Formula & Space group & Case & Functional & Result \\
\hline
cubic SnTi₃ & Pm3̄m, #221 & biaxial ε_∥ = -0.8%, (001) plane & DFT-HSE06 & lowest zone-centre optic mode frequency (negative when imaginary) 112.8 cm^-1 \\
orthorhombic ordered Cd₀.₅Zn₀.₅S₀.₇₅Se₀.₂₅ & Cmm2, #35 & - & BEEF-vdW & formation enthalpy -0.7 eV/atom \\
rhombohedral RuPdF₆ & R3̄, #148 & biaxial ε_∥ = -0.5%, (0001) plane & SevenNet-0 (machine-learned potential) & volume per atom 14 A^3/atom \\
cubic RuNbP & F4̄3m, #216 & - & PET-OMat-S+D3(BJ) (machine-learned potential) & bulk modulus 210 GPa \\